Simulation summary

amorphous InGaZnO4 (cooled at 3 K/ps), O atom (neighbours Ga at 1.90 Å (which has 4 O), Ga at 1.90 Å (4 O), Ga at 1.98 Å (4 O)), defect-free, quenched sample 3, 1 eV broadening, energy scale calibrated to ZnO's measured peak by r2SCAN with half a core hole (remark: not checked against measurements; a learned potential made the glass) => peak cross-section of the O K-edge absorption (1st of 2 peaks) 1.22 Mb, peak cross-section of the O K-edge absorption (2nd of 2 peaks) 1.36 Mb